1. Sn3TeSe2 (#164): r²SCAN with spin-orbit coupling E_inv (r2SCAN, negative for inverted bands) 0.25 eV
2. Sr2Al2O5 (#46): r²SCAN+rVV10 incompressibility 143 GPa
3. chalcopyrite AgAlS2 (I-42d): r2SCAN meta-GGA D_calc 3.90 g/cc, decomposition energy (negative if stable) -80 meV atom⁻¹, E_coh per atom 4.00 eV atom⁻¹ [measured: density = 3.94 g/cm³ (chalcopyrite)]
4. Ta8B11 (#63), (111) surface plane: r2SCAN meta-GGA work function 4.33 eV
5. BaAu2Zn3 (#12), (100) surface plane: r2SCAN meta-GGA work function 3.12 eV
6. NiZr(BO3)2 (#148), (01-12) surface plane, against: GaAs: HSE06, as a correction to r²SCAN+U (remark: about 1.9 eV less on a face of like energy) ionization energy (HSE06) 8.77 eV, EA (HSE06) 3.60 eV
7. Ge26SiTe27 (#225), non-spin-polarized: HSEsol calculated E_gap 0.35 eV
8. Sc2Ti2O7 (#12): r²SCAN+rVV10 conduction-band density of states effective mass 6.92 mₑ, hole density-of-states effective mass 3.31 mₑ, minimum interband spacing to the next-higher band over near-edge electron states 0.09 eV, smallest principal value of the conduction-band effective mass tensor 2.60 mₑ, electron effective mass in the heaviest direction 9.77 mₑ, absolute CBM offset between spin channels 0.00 eV
9. RaCoO2 (#63): r2SCAN meta-GGA calculated direct band gap 0.97 eV
10. Y5Si4 (Pnma): r2SCAN meta-GGA heat of formation -0.83 eV atom⁻¹
11. AlGeO3 (P-31m): an optimally tuned hybrid with spin-orbit coupling calculated E_gap 6.33 eV
12. CsMg4P3 (#123): r²SCAN+rVV10 modulus of rigidity 24 GPa, Young's modulus (Y) 59 GPa